Computed values

LDA gives AbA-BcB-AbA-BcB-CaC-stacked 5L MoSe2 (site letters run upward through the stack, cations lowercase and anions uppercase) (remark: not checked against measurements) a spacing between the facing atomic planes of layers 1 and 2 (from the bottom) of 3.039 Å, a spacing between the facing atomic planes of layers 2 and 3 (from the bottom) of 3.049 Å, a spacing between the facing atomic planes of layers 3 and 4 (from the bottom) of 3.049 Å and a spacing between the facing atomic planes of layers 4 and 5 (from the bottom) of 3.040 Å.
r²SCAN+rVV10 predicts that 4-layer GaS with stacking sequence AbbA-BccB-CbbC-AccA (site letters run upward through the stack, cations lowercase and anions uppercase) has a spacing between the facing atomic planes of layers 1 and 2 (from the bottom) of 3.185 Å, a spacing between the facing atomic planes of layers 2 and 3 (from the bottom) of 3.203 Å and a spacing between the facing atomic planes of layers 3 and 4 (from the bottom) of 3.185 Å.
optB86b-vdW gives a 5-layer stack of InSe in AbbA CaaC AbbA BccB CaaC stacking (sites lettered from the bottom, anions in capitals) (remark: not checked against measurements; sensitive to the choice of valence shells) a spacing between the facing atomic planes of layers 1 and 2 (from the bottom) of 3.016 Å, a spacing between the facing atomic planes of layers 2 and 3 (from the bottom) of 3.012 Å, a spacing between the facing atomic planes of layers 3 and 4 (from the bottom) of 3.012 Å and a spacing between the facing atomic planes of layers 4 and 5 (from the bottom) of 3.015 Å.